Calculated properties

We ran TASK on r²SCAN geometries on MgZnO₂ (Pmc21) with 12.5% of the Zn sites occupied by Mo (2.6×10²¹ cm⁻³) (ordered alloy, periodic array of neutral dopants, at the undoped r2SCAN lattice, site symmetry m, no spin-orbit coupling) (remark: not checked against measurements; the host is distorted throughout the cell; another form is close in energy, and other methods may prefer it; the valence band edge is ill-defined) and found that its calculated center of gravity of the minority-spin in-gap impurity band relative to the valence-band maximum is 1.87 eV, its calculated low-energy edge of the spin-minority impurity band (IB) in the forbidden gap, measured from the VB top is 1.46 eV, its calculated E_top − E_VBM of the minority-spin in-gap impurity band is 2.04 eV, its occupancy of the minority-spin in-gap impurity band is 100 %, its percentage molybdenum character of the dopant-induced in-gap band in the minority spin channel is 3 % and its weight of the minority-spin in-gap impurity band on the neighbors of Mo is 2 %. When 2H-MoSe₂ (P63/mmc) with a substitutional Fe_Mo density of 6.7×10²⁰ cm⁻³ (4.17% of the Mo sublattice) (bulk layered crystal, periodic array of neutral dopants, at the undoped r2SCAN+rVV10 lattice, site symmetry mm2, no spin-orbit coupling) is calculated with TASK on r²SCAN+rVV10 geometries (remark: not checked against measurements; another form is close in energy, and other methods may prefer it), the calculated center of gravity of the minority-spin in-gap impurity band relative to the valence-band maximum is 0.96 eV, the calculated low-energy edge of the spin-minority impurity band (IB) in the forbidden gap, measured from the VB top is 0.80 eV, the calculated E_top − E_VBM of the minority-spin in-gap impurity band is 1.04 eV, the occupancy of the minority-spin in-gap impurity band is 0.0 %, the percentage iron character of the dopant-induced in-gap band in the minority spin channel is 48 % and the weight of the minority-spin in-gap impurity band on the neighbors of Fe is 6 %. When GaAlAs2 (P-4m2) with C on 3.12% of the Al sites (3.4×10²⁰ cm⁻³) (ordered alloy, periodic array of neutral dopants, at the undoped r2SCAN lattice, no spin-orbit coupling) is calculated with TASK on r²SCAN geometries (remark: not checked against measurements), the calculated center of gravity of the minority-spin in-gap impurity band relative to the valence-band maximum is 1.61 eV, the calculated low-energy edge of the spin-minority impurity band (IB) in the forbidden gap, measured from the VB top is 1.26 eV, the calculated E_top − E_VBM of the minority-spin in-gap impurity band is 1.72 eV, the occupancy of the minority-spin in-gap impurity band is 9 %, the percentage carbon character of the dopant-induced in-gap band in the minority spin channel is 22 % and the weight of the minority-spin in-gap impurity band on the neighbors of C is 38 %.